First-principles data

| compound | case | method | remark | result |
|---|---|---|---|---|
| bare monoclinic WO3(001) | ordered monolayer of the carboxylic acid C19H38O2 (R-COOH → RCOO* + H*, R = octadecyl, H* on a surface anion) | optB88-vdW on rev-vdW-DF2 geometries | not checked against measurements; a small difference, which magnifies errors; at one density or more, protons moved, so the layer isn't quite the equation's product | reaction energy per added molecule (on going from 1.84 to 3.69 per nm², negative if favourable) -3.7 eV |
| atomic H adsorbed on Si-terminated CoSi2(111) precovered with 1.3 Co(Cp) per nm² | A = 1.49 nm² | r²SCAN+rVV10//rev-vdW-DF2 | the same calculation in rev-vdW-DF2 missed its lab check on clean surfaces | formation energy (against H2(g)) -0.48 eV |
| gas-phase reaction Ga(MeCp)3 → Ga(MeCp)2 + MeCp | - | PBE0-D3(BJ) | - | shortest Ga-C distance to the leaving ligand in the reactant 2.020 Å; longest Ga-C distance to the leaving ligand in the reactant 3.382 Å; total Wiberg-Mayer bond order to the leaving ligand 0.90; relaxed force constant of the bond that breaks 165 N/m; Bader charge on the leaving ligand in the reactant -0.44 e; electronic dissociation energy to unrelaxed fragments 309 kJ/mol |
| W(110) (clean surface) | tricarbonyl(trimethylenemethane)ruthenium adsorbed on a full inhibitor layer of ethanol (bound by EtOH → C2H5O* + ½ H2; 6.7 per nm²), supercell area of 1.48 nm² | optB88-vdW//r²SCAN+rVV10 | not checked against measurements | molecular adsorption energy (negative if bound) -0.53 eV |